First-principles data

Formula	Case	Method	Remark	Tensile (+) or compressive (−) surface stress along the cell's 6.37 Å axis [N/m]	Surface stress in the in-plane direction orthogonal to the 6.37 Å edge of the surface cell (positive values tensile) [N/m]	Absolute in-plane shear surface stress parallel to the 6.37 Å cell edge [N/m]
free-standing wurtzite (P6_3mc) GaN(0001) slab with 6 cation layers	(2×2) surface cell, OH⁻ on the positive face and H⁺ on the negative face, 3 of each added per 35 Å²	r2SCAN+rVV10	not checked against measurements	0.14	0.87	0.78